{"formula": "tetragonal CuAu₂Zn", "sg": "I4̄m2", "xc": "r2SCAN meta-GGA", "interband ε_2 averaged over 800–2500 nm": 26}
{"formula": "tetragonal Ca₂CoRu₃B₄", "sg": "P4̄m2", "xc": "r2SCAN meta-GGA", "interband ε_2 averaged over 800–2500 nm": 13}
{"formula": "orthorhombic TaRhSi", "sg": "Pnma", "xc": "r2SCAN meta-GGA", "interband ε_2 averaged over 800–2500 nm": 32}
{"formula": "tetragonal YNiGa₆", "sg": "P4/mmm", "xc": "r2SCAN meta-GGA", "interband ε_2 averaged over 800–2500 nm": 42}